- monoclinic Ge1 O6 Te2 (space group P21/c, #14): HSE06 calculated energy gap 5.51 eV
- monoclinic Co1 Cr1 O5 P1 (space group C2/c, #15): r²SCAN+U mass density 4.26 g cm⁻³, energy relative to the most stable decomposition products 11 meV/atom
- tetragonal N5 Si1 Th2 Y1 (space group P4/ncc, #130): G0W0@r²SCAN, before the exciton calculated G₀W₀ quasiparticle gap (excitonic effects neglected) 2.99 eV
- LaRh3GaGe (space group P-6m2): r2SCAN mean atomic volume 17.5 Å3/atom
- orthorhombic Ni1 Se3 Ta4 (space group Pmc21, #26): r²SCAN+rVV10 mass density 10.74 g cm⁻³, cohesive energy (E_coh) 6.26 eV atom⁻¹, total density of states (TDOS) at E_F 0.35 per eV per atom
- monoclinic Sr(OH)2·H2O (space group Pc, #7): r²SCAN+rVV10 mass density 3.10 g cm⁻³, energy relative to the most stable decomposition products 29 meV/atom, cohesive energy (E_coh) 4.13 eV atom⁻¹
- orthorhombic Co1 O4 U1 (space group Imma, #74): r²SCAN+U formation energy from the elements -2.56 eV atom⁻¹
- NaTaO2(OH)2 (space group Fdd2): r²SCAN+rVV10 mass density 5.88 g cm⁻³, energy relative to the most stable decomposition products 59 meV/atom, cohesive energy (E_coh) 5.37 eV atom⁻¹
- triclinic Li7 S11 Sb3 (space group P1, #1): r2SCAN formation energy from the elements -0.85 eV atom⁻¹
- KSbSe2 (space group C2/c): optB86b-vdW formation energy from the elements -0.71 eV atom⁻¹
- roquesite (CuInS2): r2SCAN mass density 4.75 g cm⁻³, energy relative to the most stable decomposition products -57 meV/atom, cohesive energy (E_coh) 3.69 eV atom⁻¹; vs expt.: density = 4.75 g/cm³ (chalcopyrite)
- tetragonal Fe1 Na1 P1 (space group P4/nmm, #129), ISPIN = 1: r2SCAN bulk modulus 60 GPa